Computed values

Compound, Space group, Case, Theory, Result, measured
monoclinic ordered WS1.75Se0.25, Pm, +0.5% axial strain in the [010] direction, PBE+D3(BJ), calculated band gap Eg 0.84 eV, -
hexagonal In6GeS, P-6m2, at p = 1 GPa, MACE-MPA-0 (machine-learned potential), mean atomic volume 30.0 Å³/atom, -
Mn2RhGa, P4/mmm, -, PBE, magnetization M 1.92 μB/atom, -
orthorhombic TiKOTe, Pmm2, lattice parameters set to KTiOSe values, PBE, magnetization M 0.26 μB/atom, -
tetragonal Ni3Pt2Fe5, P4/mmm, (001) in-plane biaxial strain of +0.5%, WC, D(E) averaged from about 0.2 eV below to about 0.2 eV above EF 0.733 states/eV per atom; spin polarization ratio near the Fermi energy -47.79 %; max. atomic spin moment ms 2.748 Bohr magnetons, -
tetragonal GaRbF4, I-4m2, -, PBE, enthalpy of formation -2.62 eV/atom, -
orthorhombic NiCo2VSi2, Pmc2_1, (001) in-plane biaxial strain of +2.4%, revPBE, magnetization M 0.34 μB/atom, -
hexagonal SnTlCd2Ti12, P-6m2, -, MACE-MPA-0 (machine-learned potential), mean atomic volume 18.0 Å³/atom, -
B2 FeCo, Pm-3m, at p = 4.5 GPa, PBEsol, D(E) averaged from about 0.2 eV below to about 0.2 eV above EF 0.736 states/eV per atom; average Fermi velocity 3.809 10⁵ m/s; spin polarization ratio near the Fermi energy -57.87 %; max. atomic spin moment ms 2.715 Bohr magnetons, "FeCo (CuZn type, Pm-3m) at ambient pressure: ordered moment = 3 μB (for Fe, ordered state)"
rhombohedral ordered Sc0.4In0.2Al0.4N, R-3m, -, r2SCAN, hole conductivity effective mass (directional harmonic mean) 0.642 m₀, -
tetragonal NaLiO, P4/nmm, (001) in-plane biaxial strain of -1.6%, PBE0@PBE, calculated band gap Eg 5.86 eV, -
rock-salt EuS, Fm-3m, "+1.6% uniaxial strain along [111], other dimensions held", PBE, mean nearest-neighbor separation 2.933 Å; smallest first-neighbour distance of europium 2.933 Å; maximum first-shell bond length around europium 2.933 Å, -